DFT results

Compound, Symmetry, Method, Remark, Wavenumber of the lowest-lying optical phonon at the Brillouin zone centre (negative if imaginary) [1/cm]
Ca4PSbO, "I4mm, no. 107", DFT-PBEsol, -, 93.69
Ta2Mo2CN, "I-4m2, no. 119", SevenNet-l3i5 (machine-learned potential), -, 97.22
InGa2Al2Sb5, "R3m, no. 160", DFT-PBE, -, 29.82
SnGeSeTe, R3m, DFT-PBEsol, -, 71.16
PbSn4Se5, "I4/mmm, no. 139", DFT-PBE, -, -42.30
CoAuSb4, "P2/m, no. 10", DFT-PBEsol, -, 76.15
InGa2AlSb4, "P3m1, no. 156", DFT-PBEsol, -, 28.70
GaAlNP, "P3m1, no. 156", PET-OMAD-S+D3(BJ) (machine-learned potential), -, 110.2
Pt2GeSi, Pmma, DFT-PBE, -, 52.15
NbWC, "P3m1, no. 156", DFT-PBEsol, -, 167.7
Ti2GaAl, Pmmm, PET-MAD-S 1.6 (machine-learned potential), -, 146.5
TaNbN2, "P-6m2, no. 187", DFT-PBEsol, -, 183.4
Ta2AsP, Imm2, PET-OMAD-S (machine-learned potential), -, 125.4
Pd4GeSi, C2/m, PET-OMAD-S (machine-learned potential), doubtful, 92.78
Fe2CoNi, Pmmm, DFT-PBEsol, -, 135.7
AgInTe2, "R3m, no. 160", PET-OMat-S (machine-learned potential), -, 23.11
ThCo2Sn2, "P4/nmm, no. 129", DFT-PBEsol, -, 19.00
GeSi2C2Sn, "P3m1, no. 156", SevenNet-0 (machine-learned potential), -, 86.19
CoPtNi, "Imm2, no. 44", PET-OMat-S (machine-learned potential), -, 135.6
TiMoGeSi3, "C2, no. 5", PET-OMat-S (machine-learned potential), -, 151.2
Ag2CuSn, P21/m, SevenNet-0 (machine-learned potential), -, 60.27
Pd2Ni3, "C2/m, no. 12", MEAM (force field), -, 123.1
TiMo6, "C2/m, no. 12", EAM (force field), -, 107.7
NbVC, P3m1, PET-OMat-S (machine-learned potential), -, 183.9